1. scandium nickel arsenide (ScNiAs) (F$\bar{4}$3m), on the lattice of ScPdAs: HSE06 net magnetization 0.0 μB/atom
2. K2ScRuO6 (Amm2): HSE06 (remark: doubtful: the cells may be in different spin or electronic states, so their differences needn't come from the stated change) net magnetization 0.1 μB/atom
3. Ni-In compound Ni$_3$In (P6$_3$/mmc), -0.8% uniaxial strain along [1-100]: r2SCAN+rVV10 net magnetization 0.2 μB/atom
4. manganese platinum germanide (Mn$_2$PtGe) (P4/mmm), -2.4% uniaxial strain along [100]: PBEsol net magnetization 1.2 μB/atom
5. Co-Rh-Au compound CoRh$_2$Au (I$\bar{4}$m2): HSE06 net magnetization 1.1 μB/atom
6. Co-Ir-Ni compound Co$_5$IrNi$_3$ (P31m): r2SCAN net magnetization 1.3 μB/atom
7. Mn-Co-Pt compound MnCo$_5$Pt$_2$ (I4/mmm): AM05 net magnetization 1.6 μB/atom
8. yttrium molybdenum oxide (Y$_3$MoO$_6$) (R$\bar{3}$): HSE06 (remark: doubtful: the run may have ended in a false, metastable or unconverged electronic or spin state) net magnetization 0.1 μB/atom